Simulation summary

Calculations on Mn2Si (#194) with r2SCAN meta-GGA yield a plasma frequency ωp of 4.29 eV, a vF,rms of 5.12 ×10⁵ m/s, a ρ·λ of 15.1 ×10⁻¹⁶ Ω m², a lowest plasma frequency ωp of 3.91 eV, a highest plasma frequency ωp in any direction of 4.47 eV and a ρλ product along the best axis of 14.7 ×10⁻¹⁶ Ω m².